First-principles data

Al7PSb6 (I-4m2), Zn incorporated on the Al sublattice (ZnAl) (site 1 of 4), 1 of 14 replaced by hybrid DFT (HSE06) (remark: doubtful) => total magnetization of the cell 0.000 μB, maximum local spin moment 0.000 μB
orthorhombic copper germanate, Cd incorporated on the Ge sublattice (CdGe), 1 of 6 replaced by r²SCAN+rVV10 (remark: not the ground state) => total magnetization of the cell 4 μB, maximum local spin moment 0.690 μB
thortveitite-type Sc2Ge2O7 (C2/m), Cu substituting for Ge, 25% Cu by DFT (PBEsol) => total magnetization of the cell 3 μB, maximum local spin moment 0.998 μB
α-silver aluminate, Ta incorporated on the Ag sublattice (TaAg), 1 of 7 replaced by DFT (r2SCAN) => total magnetization of the cell 2 μB
GaBPSb (P3m1), neutral Sb vacancy, 36-atom cell by TM => total magnetization of the cell 0.997 μB, maximum local spin moment 0.109 μB
wurtz-stannite Cu2MgSiS4, Cr incorporated on the Si sublattice (CrSi), 1 of 4 replaced by PBEsol+SOC => total magnetization of the cell 1.998 μB, maximum local spin moment 2.078 μB, magnitude of the largest atomic orbital magnetic moment 0.027 μB
magnesium orthosilicate (P-3m1), Mo incorporated on the Si sublattice (MoSi), 1 of 6 replaced by r²SCAN+D3(BJ) => total magnetization of the cell 2 μB, maximum local spin moment 1.064 μB
Li2Cs3Br5 (Imm2), neutral vacancy on the Br sublattice (VBr) (3-fold site), 30 atoms per supercell by DFT (PBEsol) (remark: doubtful: it relaxed to a cell whose proportions differ from the given one's by over 8%) => total magnetization of the cell 1 μB, maximum local spin moment 0.050 μB